CoSbS (P213): theory against experiment

Density. Experiment gives 7.08 g/cm³ (ullmannite type, 298 K, high-pressure modification, X-ray density). Calculations give 7.16 g/cm³ with r2SCANh, 7.12 g/cm³ with r²SCAN, 7.081 g/cm³ with PBE, 7.416 g/cm³ with PBEsol and 7.21 g/cm³ with r2SCAN+rVV10.

Lattice constant a. Experiment gives 5.844 Å (ullmannite type, high-pressure modification, 298 K). Calculations give 5.844 Å with PBE, 5.827 Å with r²SCAN and 5.754 Å with PBEsol.